First-principles data

SnEuCaCl₆ in P312; r²SCAN+rVV10; density: 3.30 g/cm³; cohesive energy: 3.98 eV/atom